Simulation summary

Calculations on tantalum(III) nitride (TaN) (No. 194) with HSE12s yield a computed band gap of 0.00 eV. When TaN (ε, hexagonal, P-62m) is measured, the band gap is 0 eV (a metal, no gap). With HSE06, we obtain for RuCo₂Ni₂Al₅ (No. 99) a computed band gap of 0.00 eV. With PBEsol+DMFT, we obtain for the (100) surface of ZrCoBC (No. 129) (5.0 Å film) a computed band gap of 0.00 eV. With HISS, we obtain for the (110) surface of Ge2C (I41/amd) (7.4 Å film) a computed band gap of 0.00 eV.